{"compound": "TiSi2(010) (C49 structure)–NiAl(110) interface", "method": "r2SCAN+rVV10", "remark": "this method failed its lab check", "work of separation [J m-2]": 2.94, "work of adhesion (lesser of the work of separation and twice the metal surface energy) [J m-2]": 2.94, "angle of contact [°]": 62}
{"compound": "two-layer TiCl3 (bulk space group 151)", "method": "r2SCAN+rVV10", "work of separation [J m-2]": 0.186, "tangential interface stiffness (Kt) [GPa/nm]": 9.6, "interlayer gap measured between outermost atom centers [angstrom]": 3.073}